Simulation summary

## InAsTe3 [P21/m]
HSE06 results
calculated Eg: 0.1 eV

## rock-salt SrSe
HSE06 results
calculated Eg: 3.1 eV
observed: band gap = 3.81 eV (NaCl structure, 2 K, indirect, X-Gamma)

## C6H3ClF5N [P-1]
HSE06 results
calculated Eg: 4.9 eV

## CaV3O(PO4)3 [P21]
HSE06 results
calculated Eg: 2.4 eV

## tetragonal Rb7O2Br3 [I4/mmm, No. 139]
HSE06 results
calculated Eg: 1.7 eV

## triclinic BaGa2(P2O7)2 [P-1, No. 2]
HSE06 results
calculated Eg: 7.0 eV

## hexagonal CaAgBi [P-62m, No. 189]
HSE06 results
calculated Eg: 0.0 eV

## tetragonal Tl2HgGeTe4 [I-42m, No. 121]
HSE06 results
calculated Eg: 0.4 eV